First-principles data

With r2SCAN, we obtain for the (100) surface of tetragonal barium ruthenium iridium arsenide BaRuIrAs2 (I-4m2, No. 119) (film thickness 4.1 Å) a surface energy per unit area of 1.17 J/m².
Calculations on La3Y5O12 (Pm) with HSE06 yield a formation energy referenced to the Pnma phases of Y2O3 and La2O3 of 24.57 meV per atom.
With Hartree-Fock, we obtain for rhombohedral barium osmium fluoride BaOsF6 (R-3m, No. 166) (remark: doubtful) a theoretical maximum bandgap in the neighbourhood of the Fermi energy of 12.82 eV.
With r2SCAN+SOC, we obtain for the (11-20) surface of rhombohedral Sc2PBi (R-3m, No. 166) (film thickness 7.6 Å) a theoretical band gap of 0.00 eV.
With r2SCAN+D3(BJ)-ATM, we obtain for the (100) surface of Ca3Ir2B (C2/c) (13.4 Å film) a WF of 3.00 eV.
Calculations on the (11-20) surface of rhombohedral actinium thallium selenide AcTlSe2 (R-3m, No. 166) (film thickness 4.5 Å) with PBEsol yield an E_vac − E_CBM of 2.43 eV.
With HSE06, we obtain for the (101) surface of tetragonal rubidium calcium chloride RbCaCl3 (P4/mbm, No. 127) (film thickness 6.5 Å) an E_vac − E_VBM of 6.81 eV.
Calculations on the (100) surface of monoclinic intermetallic Co2Ni3Al2 (C2/m, No. 12) (film thickness 3.7 Å) with PBEsol+SOC yield a N(E) within ~0.2 eV of EF of 1.416 states/eV per atom, a maximum local spin moment of 1.473 μ_B and a max. abs. orbital moment on a single atom of 0.122 μ_B.
Calculations on cubic tin cobalt germanide SnCoGe (F-43m, No. 216) with PBEsol yield a lowest optical phonon frequency at Γ (imaginary shown as negative) of 154.5 cm⁻¹.
With vdW-DF3-opt1, we obtain for the (11-20) surface of rhombohedral indium telluride In3Te2 (R-3m, No. 166) (film thickness 6.5 Å) a WF of 4.41 eV.
With PBEsol, we obtain for Sb-site Ge in a sheet of Bi2Sb2Ga2Te9 (substituted fraction x = 1/4) a substitution energy E_sub of 0.58 eV.
Calculations on Cd-site Al (site 1 of 3) in trigonal cadmium mercury zinc sulfide Cd3HgZn2S6 (P3m1, No. 156) (substituted fraction x = 1/12) with r2SCAN+D4 yield a substitution energy E_sub of -0.01 eV.
With BLYP, we obtain for trigonal intermetallic Cr2Mn (P-3m1, No. 164) (remark: doubtful: it includes the strain energy of another functional's geometry) a ΔEf of 0.08 eV atom⁻¹.
With PBEsol, we obtain for Zn-site Au (site 2 of 3) in tetragonal intermetallic Ba2Zn4In3Sn (P-4m2, No. 115) (substituted fraction x = 1/16) a N(E) within ~0.4 eV of EF of 0.420 states/eV per atom.
With PBEsol, we obtain for monoclinic potassium lanthanum bismuth selenide K2LaBiSe4 (P2/m, No. 10) a shear modulus (VRH average) of 20.11 GPa, an E_VRH of 50.66 GPa, a highest Gamma-point phonon wavenumber of the calculated cell of 167.6 cm⁻¹, a Poisson's ratio (Voigt–Reuss–Hill average) of 0.259, a longitudinal sound speed in the polycrystalline material of 3.507 km/s and a transverse elastic wave velocity in the polycrystal of 1.999 km/s.
With HSE06, we obtain for the (0001) surface of La2O3-type U2N3 (film thickness 5.7 Å) (remark: doubtful: it includes the strain energy of another functional's geometry) a surface energy per unit area of 0.80 J/m².